First-principles data

Compound & Space group & System & Theory & Magnetic moment [μB per atom] \\
\hline
CrN & Fm-3m & at the lattice parameters of NbN & DFT (PBEsol) & 1.41 \\